First-principles data

[SCAN] K2MgZrSeS3 (Pm): calculated E_g = 1.31 eV
[r2SCAN+SOC] Cu₄Pd₅ (I4/mmm, #139), (101) surface, 10.1-Å-thick slab: density of states N(E) averaged over approximately E_F ± 0.2 eV = 0.871 states/eV per atom
[vdW-DF2] SiSbTe₃ (R3̄, #148), freestanding sheet, 2-layer-thick film: ionisation energy = 4.90 eV
[HSE12] VMoTaO6 (P-421m), (001) surface, 17.1 Å film: ionisation energy = 4.78 eV